{"compound": "Y6GeSe5", "space_group": "C2/m", "method": "r2SCAN", "unscreened Drude plasma energy [eV]": 4.56, "smallest eigenvalue of the unscreened plasma frequency tensor [eV]": 4.33, "lowest bulk plasmon energy [eV]": 1.86, "width of the transparent region above the plasmon frequency [eV]": 0.00, "solar absorptance αs (opaque) [%]": 47, "T_lum (film thickness 10 nm) [%]": 70}
{"compound": "VCdNaO4", "space_group": "Cmcm", "method": "r2SCAN", "main component Vzz of the EFG tensor at Na [×10²¹ V/m²]": -1.68, "electric field gradient asymmetry η at the sodium nucleus": 0.51, "abs(CQ) for Na [MHz]": 4.21, "highest Na NQR frequency [MHz]": 2.20, "main component Vzz of the EFG tensor at Cd [×10²¹ V/m²]": 4.68, "electric field gradient asymmetry η at the cadmium nucleus": 0.75}
{"compound": "ZnPd4La2As3", "space_group": "P-4m2", "method": "r2SCAN", "DOS(EF) [per eV per atom]": 0.46}
{"compound": "VCdO3", "space_group": "Pnma", "method": "HSE06", "calculated lowest direct bandgap [eV]": 2.91}
{"compound": "Pt2La3P4", "space_group": "C2/m", "method": "r2SCAN", "V/N [Å³ per atom]": 21.0}
{"compound": "PdMg2H4", "space_group": "C2/c", "method": "r2SCAN", "electron effective mass mn* (density of states) [m₀]": 1.1, "conduction band effective density of states Nc at 300 K [cm⁻³]": 3e+19, "E_CB2 − E_CB1 [eV]": 0.34, "hole effective mass mh* [m₀]": 0.85, "density of states effective mass of holes [m₀]": 2.9, "effective valence band density of states (300 K) [cm⁻³]": 1.2e+20}
{"compound": "Ba14Sn3As12", "space_group": "R3", "method": "r²SCAN+rVV10", "first-neighbor distance r(Sn–As) [Å]": 2.65, "first-neighbor distance r(Ba–As) [Å]": 3.20, "first-neighbor distance r(Ba–Sn) [Å]": 3.38}
{"compound": "TiMn2Li3Se6", "space_group": "C2/m", "method": "r2SCAN", "heat of formation [eV per atom]": -1.17}